Computed values

r²SCAN run on MgAl2O4 (magnesium aluminum oxide) (space group No. 227), spinel structure, in shear on (111) along [-1-12], other stresses relaxed finished: lowest phonon frequency on a small supercell's q-grid at shear strain γ = 17.5% (zone-center acoustic modes omitted, negative for an unstable mode) = 3.81 THz, lowest phonon frequency on a small supercell's q-grid at shear strain γ = 21% (zone-center acoustic modes omitted, negative for an unstable mode) = 2.94 THz
r²SCAN run on GaSb (space group F-43m), in shear on (111) along [-1-12], other stresses relaxed finished: lowest phonon frequency on a small supercell's q-grid at shear strain γ = 24.5% (zone-center acoustic modes omitted, negative for an unstable mode) = -0.34 THz
r²SCAN run on TaAl3 (tantalum trialuminide) (space group No. 139), D022 structure, in shear on (110) along [1-11], other stresses relaxed finished: lowest phonon frequency on a small supercell's q-grid at shear strain γ = 14% (zone-center acoustic modes omitted, negative for an unstable mode) = 2.50 THz, lowest phonon frequency on a small supercell's q-grid at shear strain γ = 17.5% (zone-center acoustic modes omitted, negative for an unstable mode) = 1.49 THz
GGA-PBEsol run on Co (cobalt) (space group No. 194), in tension along [10-10], other stresses relaxed (remark: past the first instability in PBEsol) finished: frequency of the softest non-translational phonon mode in a small supercell under 12.5% tensile strain (negative values denote imaginary modes) = 2.63 THz, frequency of the softest non-translational phonon mode in a small supercell under 15% tensile strain (negative values denote imaginary modes) = 2.18 THz, frequency of the softest non-translational phonon mode in a small supercell under 17.5% tensile strain (negative values denote imaginary modes) = 1.69 THz
r²SCAN run on Al3Sc (space group Pm-3m), L12 structure, under a constant hydrostatic pressure of 4 GPa, in tension along [100], other stresses relaxed, stress and strain counted from the hydrostatic state finished: frequency of the softest non-translational phonon mode in a small supercell under 10% tensile strain (negative values denote imaginary modes) = 3.50 THz, frequency of the softest non-translational phonon mode in a small supercell under 12.5% tensile strain (negative values denote imaginary modes) = 2.35 THz
r²SCAN run on GaP (space group F-43m), in shear on (111) along [-1-12], other stresses relaxed finished: lowest phonon frequency on a small supercell's q-grid at shear strain γ = 28% (zone-center acoustic modes omitted, negative for an unstable mode) = 1.81 THz
r²SCAN run on TiSi2 (titanium disilicide) (space group No. 63), C49 structure, axes a < c < b, in shear on (001) along [100], other stresses relaxed (remark: past the first instability in r2SCAN) finished: lowest phonon frequency on a small supercell's q-grid at shear strain γ = 17.5% (zone-center acoustic modes omitted, negative for an unstable mode) = -0.99 THz
r²SCAN run on Ni2Al3 (space group No. 164), D513 structure, in shear on (0001) along [-12-10], other stresses relaxed (remark: the indices depend on the axes' setting, which may be turned 180° about c from the usual one) finished: lowest phonon frequency on a small supercell's q-grid at shear strain γ = 17.5% (zone-center acoustic modes omitted, negative for an unstable mode) = 3.78 THz